Computed values

* Si2GeN4 in No. 11, uniaxial strain ∥ [100]: +2%, transverse dimensions constant: PBE (remark: doubtful: it includes the strain energy of another functional's geometry) energy difference ΔE with respect to the unstrained lattice -8.718 meV per atom
* MgCdSn2O6 in No. 146, [11-20], [0001] shear strain component = +5.4%: PBE computed direct gap E_g,dir 1.695 eV
* Na6BiSbO8 in No. 3: PBEsol (remark: doubtful) directional harmonic mean hole mass ⟨1/m_h*⟩⁻¹ 4.275 m_e
* TaNbV2O10 in Pm, +2.4% biaxial strain in the (100) plane, other dimensions held: r²SCAN softest optical mode frequency at q = 0 (negative if unstable) -64.59 1/cm, average electronic part of the relative permittivity 5.026, direction-averaged n(0) 2.242